gas-phase ligand exchange Al(CH3CH(CH3)O)(CH3)2 + SiH2Cl2 → Al(CH3)2Cl + SiH2ClOCH(CH3)2 by ωB97X-D3(BJ) → ΔrS(298 K, 1 bar) -3.3 J/(mol K), zero-point energy correction to the reaction enthalpy 1.6 kJ mol⁻¹
ligand-exchange pathway from TiF₄ + AlCl₃ to TiClF₃ + AlCl₂F in the gas phase by ωB97X-D3(BJ) → ΔrS(298 K, 1 bar) 20.1 J/(mol K), zero-point energy correction to the reaction enthalpy 0.2 kJ mol⁻¹
gas-phase I/N(CH₃)₂ exchange between TiI₄ and Al(N(CH₃)₂)3 yielding Ti(N(CH₃)₂)I3 and Al(N(CH₃)₂)2I by ωB97X-D3(BJ) → ΔrS(298 K, 1 bar) 39.6 J/(mol K), zero-point energy correction to the reaction enthalpy 0.7 kJ mol⁻¹
homogeneous gas reaction RhCl₃ + H → RhCl₂ + HCl (abstraction by H) by ωB97X-D3(BJ) (remark: a ground state's spin is unsure) → ΔrS(298 K, 1 bar) 29.6 J/(mol K), zero-point energy correction to the reaction enthalpy 13.8 kJ mol⁻¹
the gas-phase protolysis MoCl4 + N2H4 → Mo(NH2NH)Cl3 + HCl by ωB97X-D3(BJ) → ΔrS(298 K, 1 bar) -6.4 J/(mol K), zero-point energy correction to the reaction enthalpy -11.1 kJ mol⁻¹
bimolecular gas-phase insertion step SiCl₂ + GeH₄ → GeH₃SiHCl₂ by ωB97X-D3(BJ) → ΔrS(298 K, 1 bar) -135.5 J/(mol K), zero-point energy correction to the reaction enthalpy 9.2 kJ mol⁻¹
ligand-exchange pathway from MoO₂I₂ + BH₃ to MoH(O)₂I + BH₂I in the gas phase by ωB97X-D3(BJ) → ΔrS(298 K, 1 bar) 26.0 J/(mol K), zero-point energy correction to the reaction enthalpy 0.5 kJ mol⁻¹
homogeneous gas-phase protolytic reaction between SiHCl₃ and H₂O₂ producing SiCl₃OOH and H₂ by ωB97X-D3(BJ) → ΔrS(298 K, 1 bar) -35.1 J/(mol K), zero-point energy correction to the reaction enthalpy -18.7 kJ mol⁻¹
gas-phase reaction Ru(C2H5)Cp(CO) + Si(OH)(OSiH3)3 → RuH(OSi(OSiH3)3)(C2H5)Cp(CO), second reactant: a molecular model of a lone silanol; surface modeled: silica by ωB97X-D3(BJ) (remark: a species has a lower, rearranged form) → ΔrS(298 K, 1 bar) -228.1 J/(mol K), zero-point energy correction to the reaction enthalpy 6.8 kJ mol⁻¹
the gas-phase insertion IrCl(CO)3 + SiH2 → Ir(SiH2Cl)(CO)3 by ωB97X-D3(BJ) → ΔrS(298 K, 1 bar) -145.2 J/(mol K), zero-point energy correction to the reaction enthalpy 16.3 kJ mol⁻¹
ligand-exchange pathway from NbF₅ + BCl₃ to NbClF₄ + BCl₂F in the gas phase by ωB97X-D3(BJ) → ΔrS(298 K, 1 bar) 16.8 J/(mol K), zero-point energy correction to the reaction enthalpy 1.7 kJ mol⁻¹
gas-phase addition pathway from MoO₂I₂ + SiH₂Cl₂ to MoO(SiH₂ClO)ClI₂ by ωB97X-D3(BJ) → ΔrS(298 K, 1 bar) -169.9 J/(mol K), zero-point energy correction to the reaction enthalpy 3.7 kJ mol⁻¹